Simulation summary

## the gas-phase reaction SiMe3(OEt) + H2O → SiMe2(OH)(OEt) + CH4
r2SCAN-D4//PBE0-D3(BJ) results
remark: not checked against measurements; the barrier from the reactants' complex may be much higher
Δ‡H (one step, 298 K, from separated reactants): 167.1 kJ mol⁻¹

## gas-phase reaction TiI4 + NH3 → TiI3(NH2) + HI
PBE0-D3(BJ) results
remark: not checked against measurements; the saddle lies below the separated products; the barrier from the reactants' complex may be much higher
Δ‡H (one step, 298 K, from separated reactants): 53.9 kJ mol⁻¹
ΔS‡ (298 K, 1 bar), one step, relative to separated reactants: -124 J/(mol K)

## gas-phase protolysis Ir(acac)(cod) + HI → Ir(cod)I + Hacac, Hacac: acetylacetone (enol), acac: acetylacetonate, cod: 1,5-cyclooctadiene
PBE0-D3(BJ)//ωB97X-D3(BJ) results
remark: the same calculation in ωB97M-V missed its lab check on activation energies; the saddle lies below the separated products
activation enthalpy at 298 K relative to the separated reactants on the singlet surface: 14.1 kJ mol⁻¹

## gas-phase reaction SiMe3(NMe2) + HF → SiMe2F(NMe2) + CH4
PBE0-D3(BJ) results
remark: not checked against measurements; the barrier from the reactants' complex may be much higher
Δ‡H (one step, 298 K, from separated reactants): 118.7 kJ mol⁻¹
ΔS‡ (298 K, 1 bar), one step, relative to separated reactants: -164 J/(mol K)

## gas-phase reaction Mg(vinyl)2 → MgH(vinyl) + C2H2
CCSD(T)//PBE0-D3(BJ) results
remark: not checked against measurements
enthalpy of activation at 298 K (one step): 191.6 kJ mol⁻¹

## gas-phase abstraction Ni(acac)2 + OH → Ni(CH3C(O)CHC(CH2)O)(acac) + H2O, acac: acetylacetonate
PW6B95-D3(BJ)//ωB97X-D3(BJ) results
remark: the same calculation in ωB97M-V missed its lab check on activation energies; a ground state's spin is unsure
enthalpy of activation at 298 K relative to the separated reactants on the quartet path: -1.1 kJ mol⁻¹

## the gas-phase reaction BMe2(OMe) → BHMe2 + HCHO
ωB97M(2)//PBE0-D3(BJ) results
remark: not checked against measurements
enthalpy of activation at 298 K (one step): 248.7 kJ mol⁻¹

## gas-phase reaction Sb(OEt)3 → SbH(OEt)2 + MeCHO
r2SCAN-D4//PBE0-D3(BJ) results
remark: not checked against measurements
enthalpy of activation at 298 K (one step): 157.8 kJ mol⁻¹

## the gas-phase reaction SiMe3(NC4H8) + NH3 → SiMe3(NH2) + pyrrolidine, NC4H8: pyrrolidino
ωB97M(2)//PBE0-D3(BJ) results
remark: not checked against measurements; the barrier from the reactants' complex may be much higher
Δ‡H (one step, 298 K, from separated reactants): 133.5 kJ mol⁻¹

## the gas-phase reaction ReF6 + H2O → ReF5(OH) + HF
r2SCAN-D4//PBE0-D3(BJ) results
remark: not checked against measurements; spin-orbit coupling is treated only roughly; the barrier from the reactants' complex may be much higher
Δ‡H (one step, 298 K, from separated reactants): 56.3 kJ mol⁻¹

## exchange reaction ZrCl4(g) + Zn(C2H5)2(g) → Zr(C2H5)Cl3(g) + Zn(C2H5)Cl(g)
PBE0-D3(BJ)//ωB97X-D3(BJ) results
remark: not checked against measurements; the saddle lies below the separated products
activation enthalpy at 298 K relative to the separated reactants on the singlet surface: -20.4 kJ mol⁻¹

## the gas-phase reaction Bi(OMe)3 + H2O → Bi(OH)(OMe)2 + MeOH
r2SCAN-D4//PBE0-D3(BJ) results
remark: not checked against measurements; the barrier from the reactants' complex may be much higher
Δ‡H (one step, 298 K, from separated reactants): 1.1 kJ mol⁻¹

## gas-phase reaction HF + Si(OH)3(Si(OH)3) → SiH(OH)3 + SiF(OH)3, second reactant: a molecular model of an oxygen vacancy, which is an Si-Si bond; surface modeled: silica
PBE0-D3(BJ)//ωB97X-D3(BJ) results
remark: not checked against measurements
activation enthalpy at 298 K relative to the separated reactants on the singlet surface: 94.1 kJ mol⁻¹

## gas-phase reaction InCl2(NHEt) → InCl2(NH2) + C2H4
PBE0-D3(BJ)//ωB97M-V results
remark: not checked against measurements
enthalpy of activation at 298 K (one step): 253.7 kJ mol⁻¹

## gas-phase abstraction Ir(MeCp)(chd) + H → Ir(cyclo[C(CH2)CHCHCHCH])(chd) + H2, chd: 1,3-cyclohexadiene
r2SCAN-D4//ωB97X-D3(BJ) results
remark: the same calculation in ωB97M-V missed its lab check on activation energies
enthalpic barrier at 298 K from infinitely separated reactants along the doublet reaction path: -2.3 kJ mol⁻¹

## gas-phase ligand exchange Ta((CH3)3CN)(N(CH3)2)3 + Si2H6 → TaH((CH3)3CN)(N(CH3)2)2 + CH3N(CH3)SiH2SiH3
PBE0-D3(BJ)//ωB97X-D3(BJ) results
remark: not checked against measurements; the saddle lies below the separated products
activation enthalpy at 298 K relative to the separated reactants on the singlet surface: 21.3 kJ mol⁻¹

## gas-phase reaction La(iPr-amd)3 + H2O → La(OH)(iPr-amd)2 + HiPr-amd, iPr-amd: N,N'-diisopropylacetamidinato
ωB97M(2)//PBE0-D3(BJ) results
remark: not checked against measurements; the saddle lies below the separated products; the reactants first form a complex; the barrier from the reactants' complex may be much higher
Δ‡H (one step, 298 K, from separated reactants): -61.7 kJ mol⁻¹

## gas-phase reaction CoCp(CO) + SiH3NHSiH3 → CoH(N(SiH3)2)Cp(CO), second reactant: a molecular model of an imide bridge; surface modeled: silicon nitride
PBE0-D3(BJ)//ωB97X-D3(BJ) results
remark: not checked against measurements
ΔH‡ (298 K, triplet path, vs. separated reactants): 120.6 kJ mol⁻¹

## homogeneous gas-phase protolytic reaction between SiHCl3 and (CH3)2NNH2 producing SiCl3NHN(CH3)2 and H2
PBE0-D3(BJ)//ωB97X-D3(BJ) results
remark: the same calculation in ωB97M-V missed its lab check on activation energies
activation enthalpy at 298 K relative to the separated reactants on the singlet surface: 132.6 kJ mol⁻¹

## gas-phase reaction SnH2 → Sn + H2
r2SCAN-D4//ωB97M-V results
remark: not checked against measurements; the products need a change of spin
enthalpy of activation at 298 K (one step): 110.0 kJ mol⁻¹

## gas-phase silylation Mo((CH3)3CN)2(N(CH3)2)2 + SiH4 → Mo((CH3)3CN)2(N(CH3)2)(SiH3) + HN(CH3)2
PW6B95-D3(BJ)//ωB97X-D3(BJ) results
remark: not checked against measurements
activation enthalpy at 298 K relative to the separated reactants on the singlet surface: 120.8 kJ mol⁻¹

## the gas-phase reaction In(OEt)3 + H2O → In(OH)(OEt)2 + EtOH
ωB97M(2)//PBE0-D3(BJ) results
remark: not checked against measurements; the saddle lies below the separated products; the reactants first form a complex; the barrier from the reactants' complex may be much higher
Δ‡H (one step, 298 K, from separated reactants): -51.0 kJ mol⁻¹

## gas-phase reaction SiH2I2 + H2O → SiHI2(OH) + H2
CCSD(T)//PBE0-D3(BJ) results
remark: not checked against measurements; the barrier from the reactants' complex may be much higher
Δ‡H (one step, 298 K, from separated reactants): 143.8 kJ mol⁻¹

## gas-phase reaction Nb(N(CH3)2)5 → Nb(CH3NCH2)(N(CH3)2)3 + HN(CH3)2
r2SCAN-D4//PBE0-D3(BJ) results
remark: the same calculation in ωB97M-V missed its lab check on main-group barriers
activation enthalpy at 298 K (one step): 120.5 kJ mol⁻¹